Calculations on Mn2Fe3Co6Ge (space group Immm) with r2SCAN yield a computed band-gap energy of 0.0 eV.

With HSEsol, we obtain for a (10-10)-oriented film of Sr2CaAg6 (~7 Å thick ({11-20} of the parent hexagonal lattice)) a computed band-gap energy of 0.0 eV.

Calculations on Ni4Zn (space group R-3m) with PBEsol+DMFT yield a computed band-gap energy of 0.0 eV.

Calculations on Y2HfN3 (space group P-3m1) with BEEF-vdW yield a computed band-gap energy of 0.0 eV.

Calculations on a free-standing 2D crystal of HfSeHBr (space group R3m) (thickness of 2 layers) with HSE06+D3(BJ) yield a computed band-gap energy of 1.7 eV.

With HSE06, we obtain for the Ag2Cu7 (11-20) surface (space group R-3) (film 9.1 angstroms in thickness) a computed band-gap energy of 0.0 eV.

Calculations on the (001) surface of CaPtGe (space group P213) (12.9 Å film) with MS-PBEl yield a computed band-gap energy of 0.0 eV.

Calculations on Ta7Mo (space group R-3m) with HSE06 yield a computed band-gap energy of 0.0 eV.

With PBEsol+D3(BJ), we obtain for the K2NiF4-type dicalcium silicate (100) surface (film 7.1 angstroms in thickness) a computed band-gap energy of 2.6 eV.

Calculations on Ca5Au4Ge (space group P4/mmm) with HSEsol yield a computed band-gap energy of 0.0 eV.

Calculations on LaIrSbO6 (space group P312) with r2SCAN yield a computed band-gap energy of 0.0 eV.

With HISS, we obtain for Ta3In (space group P4/mmm) a computed band-gap energy of 0.0 eV.

Calculations on SbVS4 (space group C2/m) with r²SCAN+rVV10 yield a computed band-gap energy of 0.0 eV.

With r²SCAN+rVV10+SOC, we obtain for the Rb2PdH2 (001) surface (space group I4/mmm) (film 12.7 angstroms in thickness) a computed band-gap energy of 1.4 eV.

Calculations on MgTiNi (space group P4/nmm) with HSE06 yield a computed band-gap energy of 0.0 eV.

With optB88-vdW, we obtain for the (100) surface of Y3Pd2 (space group P4/mbm) (3.8 Å film) a computed band-gap energy of 0.0 eV.

Calculations on the (010) surface of Nb5Al (space group Cmmm) (20.4 Å film) with rev-vdW-DF2 yield a computed band-gap energy of 0.0 eV.

With HISS, we obtain for the LaCoGe2 (001) surface (space group Cmcm) (film 6.3 angstroms in thickness) a computed band-gap energy of 0.0 eV.

Calculations on Cs3RbAg2PAs (space group Pm) with LDA yield a computed band-gap energy of 0.8 eV.

With HSE06, we obtain for CdGaAsSe (space group R3m) a computed band-gap energy of 1.0 eV.

Calculations on a free-standing 2D crystal of Ga4TeS3 (space group Cm) (layer number N = 1) with HSE06+D3 yield a computed band-gap energy of 2.3 eV.

With r2SCAN, we obtain for the La2PtPd2 (100) surface (space group Immm) (film 12.4 angstroms in thickness) a computed band-gap energy of 0.0 eV.

Calculations on NiSiP2 (space group P3m1) with HSE03 yield a computed band-gap energy of 0.0 eV.

Calculations on the Hf6CN5 (010) surface (space group Cmmm) (film 6.8 angstroms in thickness) with WC yield a computed band-gap energy of 0.0 eV.

With r2SCAN, we obtain for chalcopyrite ZnSnN2 (space group I-42d) a computed band-gap energy of 0.4 eV.

Calculations on the Y3Ni2Zn (101) surface (space group P4/mmm) (film 6.5 angstroms in thickness) with HSE06 yield a computed band-gap energy of 0.0 eV.

With HSE06, we obtain for PtPd2Ag6 (space group C2/m) a computed band-gap energy of 0.0 eV.

With HSE06, we obtain for SnSi3 (space group Cm) a computed band-gap energy of 0.6 eV.

With r2SCAN, we obtain for the (110) surface of TiVMoPt (space group F-43m) (8.7 Å film) a computed band-gap energy of 0.0 eV.

With r2SCAN, we obtain for GeCr2VS6 (space group R3) a computed band-gap energy of 0.0 eV.

Calculations on a free-standing 2D crystal of ScHfTe4 (space group P2/m) (thickness of 3 layers) with LDA (VWN) yield a computed band-gap energy of 0.0 eV.

With r2SCAN, we obtain for the Rb4BeP2 (11-20) surface (space group R-3m) (film 14.4 angstroms in thickness) a computed band-gap energy of 0.8 eV.